{"compound": "ordered NaBiS1.5Se0.5", "space_group": "Imm2", "system": "uniaxially strained by +0.8% along [001]", "method": "GGA-PBE", "lattice constant a [Å]": 5.720, "lattice constant b [Å]": 5.791, "lattice constant c [Å]": 12.04, "density [g/cm³]": 5.321, "mean distance to the nearest neighbour [Å]": 2.841, "shortest distance from S to its first shell of neighbours [Å]": 2.810}
{"compound": "PdPtSn8 intermetallic", "space_group": "C222", "system": "uniaxially strained by +1.5% along [100]", "method": "r²SCAN", "lattice constant a [Å]": 6.570, "lattice constant b [Å]": 11.56, "lattice constant c [Å]": 6.383, "density [g/cm³]": 8.571, "mean distance to the nearest neighbour [Å]": 2.808, "shortest distance from Pd to its first shell of neighbours [Å]": 2.808}
{"compound": "WCrB8 (tungsten chromium boride)", "space_group": "C2/m", "system": "+1.2% biaxial strain parallel to (001)", "method": "GGA-PBE", "lattice constant a [Å]": 7.564, "lattice constant b [Å]": 2.961, "lattice constant c [Å]": 7.408, "density [g/cm³]": 6.522, "mean distance to the nearest neighbour [Å]": 1.848, "shortest distance from B to its first shell of neighbours [Å]": 1.759}
{"compound": "Fe2Co2PtNi3 intermetallic", "space_group": "P4mm", "system": "uniaxially strained by -1% along [001]", "method": "GGA-PBE", "lattice constant a [Å]": 3.642, "lattice constant c [Å]": 7.101, "density [g/cm³]": 10.59, "mean distance to the nearest neighbour [Å]": 2.501, "shortest distance from Fe to its first shell of neighbours [Å]": 2.471, "longest distance from Fe to its first shell of neighbours [Å]": 2.632}